Crystal	Symmetry	Functional	Result
intermetallic LaMgGa$_2$	Pnma, no. 62	r²SCAN	La 5d PDOS at E$_F$ (states/eV/La atom) 0.80; La 4f PDOS at E$_F$ (states/eV/La atom) 0.075; Ga 4s PDOS at E$_F$ (states/eV/Ga atom) 0.014; Ga 4p PDOS at E$_F$ (states/eV/Ga atom) 0.36
RhTeS	P2$_1$/c, no. 14	r²SCAN	Rh 4d PDOS at E$_F$ (states/eV/Rh atom) 0.79; Te 5s PDOS at E$_F$ (states/eV/Te atom) 0.10; Te 5p PDOS at E$_F$ (states/eV/Te atom) 0.45; S 3p PDOS at E$_F$ (states/eV/S atom) 0.53
intermetallic MgZnGa	C2/m, no. 12	r²SCAN	Zn 3d PDOS at E$_F$ (states/eV/Zn atom) 0.010; Ga 4s PDOS at E$_F$ (states/eV/Ga atom) 0.061; Ga 4p PDOS at E$_F$ (states/eV/Ga atom) 0.41
zirconium technetium antimonide ZrTcSb	I4/mmm, no. 139	r²SCAN	Zr 4d PDOS at E$_F$ (states/eV/Zr atom) 0.65; Tc 4d PDOS at E$_F$ (states/eV/Tc atom) 1.09; Sb 5s PDOS at E$_F$ (states/eV/Sb atom) 0.006; Sb 5p PDOS at E$_F$ (states/eV/Sb atom) 0.17
manganese iron antimonide MnFeSb	Pnma, no. 62	r²SCAN	Mn 3d PDOS at E$_F$ (states/eV/Mn atom) 0.21; Fe 3d PDOS at E$_F$ (states/eV/Fe atom) 0.43; Sb 5s PDOS at E$_F$ (states/eV/Sb atom) 0.012; Sb 5p PDOS at E$_F$ (states/eV/Sb atom) 0.20
LaCo$_2$BP	I4mm, no. 107	r²SCAN	La 5d PDOS at E$_F$ (states/eV/La atom) 0.94; La 4f PDOS at E$_F$ (states/eV/La atom) 0.12; Co 3d PDOS at E$_F$ (states/eV/Co atom) 0.86; B 2p PDOS at E$_F$ (states/eV/B atom) 0.10; P 3p PDOS at E$_F$ (states/eV/P atom) 0.35
intermetallic La$_2$Cu$_7$Al$_{12}$	P$\bar{3}$, no. 147	r²SCAN	La 5d PDOS at E$_F$ (states/eV/La atom) 0.55; La 4f PDOS at E$_F$ (states/eV/La atom) 0.093; Cu 3d PDOS at E$_F$ (states/eV/Cu atom) 0.067; Al 3p PDOS at E$_F$ (states/eV/Al atom) 0.27
intermetallic BaMg$_2$Zn$_3$	Cmcm, no. 63	r²SCAN	Ba 5d PDOS at E$_F$ (states/eV/Ba atom) 0.92; Zn 3d PDOS at E$_F$ (states/eV/Zn atom) 0.005
scandium chromium telluride ScCrTe$_4$	Imma, no. 74	r2SCAN+rVV10	Sc 3d PDOS at E$_F$ (states/eV/Sc atom) 0.15; Cr 3d PDOS at E$_F$ (states/eV/Cr atom) 0.24; Te 5s PDOS at E$_F$ (states/eV/Te atom) 0.007; Te 5p PDOS at E$_F$ (states/eV/Te atom) 0.42
magnesium rhodium antimonide Mg$_2$Rh$_3$Sb$_2$	R3m, no. 160	r²SCAN	Rh 4d PDOS at E$_F$ (states/eV/Rh atom) 0.21; Sb 5s PDOS at E$_F$ (states/eV/Sb atom) 0.029; Sb 5p PDOS at E$_F$ (states/eV/Sb atom) 0.20
intermetallic Ti$_3$Pt	Pm$\bar{3}$n, no. 223	r²SCAN	Ti 3d PDOS at E$_F$ (states/eV/Ti atom) 0.76; Pt 5d PDOS at E$_F$ (states/eV/Pt atom) 0.16
intermetallic Y$_4$IrAg	F$\bar{4}$3m, no. 216	r²SCAN	Y 4d PDOS at E$_F$ (states/eV/Y atom) 1.12; Ir 5d PDOS at E$_F$ (states/eV/Ir atom) 0.20; Ag 4d PDOS at E$_F$ (states/eV/Ag atom) 0.047
intermetallic PuGa$_2$	P6/mmm, no. 191	r²SCAN	Pu 6d PDOS at E$_F$ (states/eV/Pu atom) 0.59; Pu 5f PDOS at E$_F$ (states/eV/Pu atom) 1.12; Ga 4s PDOS at E$_F$ (states/eV/Ga atom) 0.006; Ga 4p PDOS at E$_F$ (states/eV/Ga atom) 0.24
calcium palladium copper phosphide Ca$_2$PdCu$_3$P$_4$	P$\bar{4}$m2, no. 115	r²SCAN	Ca 3d PDOS at E$_F$ (states/eV/Ca atom) 0.18; Pd 4d PDOS at E$_F$ (states/eV/Pd atom) 0.46; Cu 3d PDOS at E$_F$ (states/eV/Cu atom) 0.19; P 3p PDOS at E$_F$ (states/eV/P atom) 0.48
Ba4CaSb3O12	Im-3m	r²SCAN	Ba 5d PDOS at E$_F$ (states/eV/Ba atom) 0.003; Ca 3d PDOS at E$_F$ (states/eV/Ca atom) 0.040; Sb 5s PDOS at E$_F$ (states/eV/Sb atom) 0.25; Sb 5p PDOS at E$_F$ (states/eV/Sb atom) 0.036; O 2p PDOS at E$_F$ (states/eV/O atom) 0.072
barium tin arsenide BaSn$_2$As$_2$	R$\bar{3}$m, no. 166	r2SCAN+rVV10	Ba 5d PDOS at E$_F$ (states/eV/Ba atom) 0.003; Sn 5s PDOS at E$_F$ (states/eV/Sn atom) 0.004; Sn 5p PDOS at E$_F$ (states/eV/Sn atom) 0.006; As 4s PDOS at E$_F$ (states/eV/As atom) 0.002; As 4p PDOS at E$_F$ (states/eV/As atom) 0.008
intermetallic Er$_2$Pt	Pnma, no. 62	r²SCAN	Er 5d PDOS at E$_F$ (states/eV/Er atom) 0.92; Pt 5d PDOS at E$_F$ (states/eV/Pt atom) 0.13
strontium hafnium arsenide SrHfAs$_2$	R$\bar{3}$m, no. 166	r²SCAN	Sr 4d PDOS at E$_F$ (states/eV/Sr atom) 0.081; Hf 5d PDOS at E$_F$ (states/eV/Hf atom) 0.14; As 4s PDOS at E$_F$ (states/eV/As atom) 0.001; As 4p PDOS at E$_F$ (states/eV/As atom) 0.080
intermetallic Sc$_5$Rh$_4$Pd	P4/mmm, no. 123	r²SCAN	Sc 3d PDOS at E$_F$ (states/eV/Sc atom) 0.33; Rh 4d PDOS at E$_F$ (states/eV/Rh atom) 0.32; Pd 4d PDOS at E$_F$ (states/eV/Pd atom) 0.27
Ti4RuCu	P4/mmm	r²SCAN	Ti 3d PDOS at E$_F$ (states/eV/Ti atom) 0.64; Ru 4d PDOS at E$_F$ (states/eV/Ru atom) 0.28; Cu 3d PDOS at E$_F$ (states/eV/Cu atom) 0.098
silver indium sulfide Ag$_2$InS$_3$	Fdd2, no. 43	r²SCAN	Ag 4d PDOS at E$_F$ (states/eV/Ag atom) 0.41; In 5s PDOS at E$_F$ (states/eV/In atom) 0.009; In 5p PDOS at E$_F$ (states/eV/In atom) 0.035; S 3p PDOS at E$_F$ (states/eV/S atom) 0.64
holmium ruthenium germanide Ho$_2$Ru$_3$Ge$_5$	Ibam, no. 72	r²SCAN	Ho 5d PDOS at E$_F$ (states/eV/Ho atom) 0.12; Ru 4d PDOS at E$_F$ (states/eV/Ru atom) 0.21; Ge 4s PDOS at E$_F$ (states/eV/Ge atom) 0.010; Ge 4p PDOS at E$_F$ (states/eV/Ge atom) 0.086
intermetallic ZrNiAuAl	P$\bar{6}$m2, no. 187	r²SCAN	Zr 4d PDOS at E$_F$ (states/eV/Zr atom) 0.80; Ni 3d PDOS at E$_F$ (states/eV/Ni atom) 0.71; Au 5d PDOS at E$_F$ (states/eV/Au atom) 0.089; Al 3p PDOS at E$_F$ (states/eV/Al atom) 0.30
intermetallic HoOs$_2$	P6$_3$/mmc, no. 194	r²SCAN	Ho 5d PDOS at E$_F$ (states/eV/Ho atom) 0.41; Os 5d PDOS at E$_F$ (states/eV/Os atom) 1.20